With r²SCAN+rVV10 with HSE06 band edges, we obtain for the ML WS2/VS2 interface (remark: this method failed a lab check: a barrier's change between two contacts, against spectra) an electron barrier of 1.608 eV and a hole barrier of 0.459 eV.
Calculations on Mo2GaC (10-10) [P63/mmc] on top of Ca4P2O (001) [I4/mmm] with r²SCAN+rVV10 with HSE06 band edges (remark: this method failed a lab check: a barrier's change between two metals on one substrate) yield an electron barrier of 0.90 eV and a hole barrier of 1.13 eV.
Calculations on LaPd5 on ZnO(10-10) with r²SCAN with HSE06 band edges (remark: this method failed its lab check) yield an electron barrier of -0.09 eV and a hole barrier of 2.59 eV.
Calculations on I41/amd WB(001) on Pa-3 MgSe2(100) with r²SCAN+rVV10 with HSE06 band edges (remark: this method failed a lab check: a barrier's change between two metals on one substrate) yield an electron barrier of 1.75 eV and a hole barrier of 0.91 eV.
Calculations on Ho on InP(001) with r²SCAN with HSE06 band edges (remark: this method failed a lab check: a barrier's change between two contacts on one III–V crystal; this method failed a lab check: a barrier's change between two nitrides or other such compounds on Si or Ge; 4f levels left out) yield an electron barrier of 0.03 eV and a hole barrier of 1.31 eV.
With hybrid DFT (HSE06), we obtain for Al in place of Si at the interface of CoSi2(111) on Si(111), type A (1.95×10¹⁴ per cm²) (remark: an idealized interface; the same calculation in r2SCAN failed its lab check) an electron barrier of 0.32 eV and a hole barrier of 0.84 eV.
With r²SCAN with HSE06 band edges, we obtain for the F-terminated diamond (100)/Sc interface (remark: this method failed its lab check) an electron barrier of 0.51 eV and a hole barrier of 4.78 eV.
With r²SCAN with HSE06 band edges, we obtain for the GaAs (110)/Ta2Ni interface (remark: this method failed its lab check) an electron barrier of 0.56 eV and a hole barrier of 0.66 eV.
Calculations on P41212 Ti5Si4(100) on R-3m NaTmS2(0001) with r²SCAN+rVV10 with HSE06 band edges (remark: this method failed a lab check: a barrier's change between two metals on one substrate; 4f levels left out) yield an electron barrier of 0.67 eV and a hole barrier of 2.50 eV.
Calculations on the InGaP2 (001)/CuZn interface with r²SCAN with HSE06 band edges (remark: this method failed its lab check) yield an electron barrier of 0.86 eV and a hole barrier of 0.87 eV.
Calculations on Rh (111) on Zr-terminated SrZrO3 (101) (orthorhombic perovskite type) with r²SCAN+rVV10 with HSE06 band edges yield an electron barrier of 2.45 eV.
Calculations on the InP (100)/Hf3Ge2 interface with r²SCAN with HSE06 band edges (remark: this method failed its lab check) yield an electron barrier of 0.52 eV and a hole barrier of 0.81 eV.
Calculations on P63/mmc Ti(10-10) on Pmn21 AgCu2PS4(010) with r²SCAN+rVV10 with HSE06 band edges (remark: this method failed a lab check: a barrier's change between two metals on one substrate) yield an electron barrier of 1.80 eV and a hole barrier of 0.70 eV.
With r²SCAN+rVV10 with HSE06 band edges, we obtain for LaCuO3 (10-14) [R-3c] on top of YCrO3 (001) [Pnma] (remark: this method failed a lab check: a barrier's change between two metals on one substrate) an electron barrier of 3.13 eV and a hole barrier of 1.31 eV.
Calculations on a film of a-Al0.6Si0.4O1.7 on InGaP2 with r²SCAN with hybrid band edges (remark: a learned potential made the glass; this method failed its lab check) yield an electron barrier of 2.999 eV and a hole barrier of 3.40 eV.
With r²SCAN+rVV10 with HSE06 band edges, we obtain for HfRu (100) [Pm-3m] on top of PrN (100) [Fm-3m] (remark: this method failed a lab check: a barrier's change between two metals on one substrate; 4f levels left out) an electron barrier of -0.44 eV and a hole barrier of 0.86 eV.
With r²SCAN+rVV10 with HSE06 band edges, we obtain for ScPt3 (111) [Pm-3m] on top of MoTe2 (0001) [P63/mmc] (remark: this method failed a lab check: a barrier's change between two metals on one substrate) an electron barrier of 0.42 eV and a hole barrier of 0.79 eV.
Calculations on LaTe (100) [Fm-3m] on top of Sr4As2O (101) [I4/mmm] with r²SCAN+rVV10 with HSE06 band edges (remark: this method failed a lab check: a barrier's change between two metals on one substrate) yield an electron barrier of 0.30 eV and a hole barrier of 1.45 eV.
Calculations on Co (0001) on Hf-terminated SrHfO3 (101) (orthorhombic perovskite type) with r²SCAN+rVV10 with HSE06 band edges yield an electron barrier of 2.81 eV.
With r²SCAN+rVV10 with HSE06 band edges, we obtain for Cu3Sn (001) [Pmmn] on top of AlF3 (11-20) [R-3c] (remark: this method failed a lab check: a barrier's change between two metals on one substrate) an electron barrier of 1.52 eV and a hole barrier of 9.23 eV.
With r²SCAN with HSE06 band edges, we obtain for the ZnSe (001)/VNi3 interface (remark: this method failed its lab check) an electron barrier of 1.20 eV and a hole barrier of 1.09 eV.
Calculations on Ni3P (110) [I-4] on top of C (111) [Fd-3m] with r²SCAN+rVV10 with HSE06 band edges (remark: this method failed a lab check: a barrier's change between two metals on one substrate) yield an electron barrier of 4.30 eV and a hole barrier of 1.00 eV.
With r²SCAN with HSE06 band edges, we obtain for the Si (111)/Lu3Si5 interface, with segregated O (remark: this method failed its lab check) an electron barrier of 0.12 eV and a hole barrier of 1.00 eV.
Calculations on TiGe2 (111) [Fddd] on top of Ba2ZrS4 (001) [I4/mmm] with r²SCAN+rVV10 with HSE06 band edges (remark: this method failed a lab check: a barrier's change between two metals on one substrate) yield an electron barrier of -0.62 eV and a hole barrier of 1.98 eV.
With r²SCAN+rVV10 with HSE06 band edges, we obtain for monolayer SnSe2 on AuAl2(111) (remark: the sheet didn't stay whole; this method failed a lab check: a barrier's change between two contacts, against spectra) an electron barrier of 0.077 eV and a hole barrier of 1.358 eV.
Calculations on amorphous B2Hf2O7 on SiGe3 with r²SCAN with hybrid band edges (remark: a learned potential made the glass; this method failed its lab check) yield an electron barrier of 2.792 eV and a hole barrier of 3.714 eV.
Calculations on Ir (111) [Fm-3m] on top of GeO2 (10-11) [P3121] with r²SCAN+rVV10 with HSE06 band edges (remark: this method failed a lab check: a barrier's change between two metals on one substrate) yield an electron barrier of 1.15 eV and a hole barrier of 4.28 eV.
With r²SCAN with HSE06 band edges, we obtain for the 3C-SiC (110)/Y interface (remark: this method failed its lab check) an electron barrier of 0.63 eV and a hole barrier of 1.59 eV.
With r²SCAN+rVV10 with HSE06 band edges, we obtain for Fm-3m Rh2P(100) on P4/nmm CaHI(001) (remark: this method failed a lab check: a barrier's change between two metals on one substrate) an electron barrier of 1.07 eV and a hole barrier of 2.84 eV.
With r²SCAN with HSE06 band edges, we obtain for the Si (111)/CuTe interface (remark: this method failed its lab check) an electron barrier of 0.44 eV and a hole barrier of 0.68 eV.
Calculations on ScAu on c-BN(001) with r²SCAN with HSE06 band edges (remark: this method failed its lab check) yield an electron barrier of 3.16 eV and a hole barrier of 2.62 eV.
With r²SCAN with HSE06 band edges, we obtain for the Si (100)/Er3Si5 interface, with segregated Cl (remark: this method failed its lab check; 4f levels left out) an electron barrier of 0.28 eV and a hole barrier of 0.84 eV.